* BaPdAuGe2 [#67]: rev-vdW-DF2 density of states within about 0.4 eV of the Fermi energy 0.518 states/eV per atom
* LiF2H [#166]: r2SCAN E_f -2.49 eV/atom [experiment: formation enthalpy = -225.22 kcal/mol (298 K)]
* PuOCl [#129], (100) facet, 9.8 Å thick film: MACE-MPA-0 (machine-learned potential) surface energy γ 0.67 J/m2
* Ga2Al3P5 [I-4m2]: HSE06 unit-cell parameter a 3.872 Å, lattice parameter c 27.33 Å
* PtAu11Zn4 [#160]: HSE06 (remark: doubtful) density of states within about 0.4 eV of the Fermi energy 0.295 states/eV per atom
* V5Al4 [#139]: r2SCAN calculated band gap E_g 0.00 eV
* MgZn2F6 [P-31m]: r²SCAN+D4 orientationally averaged effective hole mass (harmonic average) 2.223 m_0
* Sc2LiAgSe4 [#46]: PBEsol volume 20.7 Å³/atom
* ScAuZnIn [F-43m], (110) surface, 9.4 Å film: r²SCAN+SOC density of states within about 0.2 eV of the Fermi energy 0.435 states/eV per atom
* rock-salt CdSe, Ag_Cd, substitution level 1/16: r2SCAN calculated gap between the highest occupied and lowest unoccupied levels 0.000 eV
* Ru2PtAg [#160]: HSE06 calculated band gap E_g 0.00 eV
* ordered Sr0.5Ca0.5Ag [#51], V_Ag^{×} (next to 2 Ag, 6 Ca and 1 Sr), 32 atoms per supercell: BEEF-vdW density of states within about 0.4 eV of the Fermi energy 0.602 states/eV per atom
* Ni2CuAl4 [#160], (11-20) facet, 4.1 Å thick film: PBEsol E_vac − E_F 4.36 eV
* Ti2N2O [#36], (010) facet, 6.0 Å thick film: LDA (remark: doubtful: it includes the strain energy of another functional's geometry) surface energy γ 1.56 J/m2
* NaSnF2Cl [#11]: vdW-DF3-opt2 calculated smallest direct gap 3.627 eV
* ordered Ta0.5Nb1.5IrAl3 [#156]: PET-OMat-S (machine-learned potential) E_f -0.59 eV/atom
* Ti2ZnAl3 [P63/mmc]: r2SCAN unit-cell parameter a 5.144 Å, lattice parameter c 8.094 Å, density 4.335 g/cc, mean nearest-neighbor separation 2.642 Å, smallest interatomic separation 2.502 Å
* Fe2PtNi2 [#99], Al_Ni (site 1 of 4), x_Al = 25%: r2SCAN density of states within about 0.4 eV of the Fermi energy 0.751 states/eV per atom, spin polarization near E_F -52.69 %, net spin magnetic moment per cell 13.87 Bohr magnetons, maximum local spin moment 3.208 Bohr magnetons
* In7P6As [#160], Cd_In (site 2 of 7), substitution level 1/21: r²SCAN+rVV10 (remark: doubtful: it includes the strain energy of another functional's geometry) energy of substitution 1.13 eV
* MoRh2Cu [#139], (100) facet, 5.8 Å thick film: PBEsol E_vac − E_F 4.90 eV
* La2RhSe [#166], (11-20) facet, 8.2 Å thick film: r2SCAN E_vac − E_F 2.92 eV
* Zr5AgSn3 [#193], Ga_Sn, x_Ga = 8.33%: r2SCAN unit-cell parameter a 8.701 Å, lattice parameter c 5.924 Å, average bond length at the dopant site (9 nearest neighbors) 2.954 Å, relative change in volume per atom -0.689 %
* BaCa2Mg [C2/m], Y substituting for Ba, 1 in 8: MACE-MPA-0 (machine-learned potential) energy of substitution 0.23 eV
* Ba3Ti2SnO9 [#35], O_i^{×}, 30-atom host supercell, chemical potentials taken from the elemental phases: PBEsol E_form 1.52 eV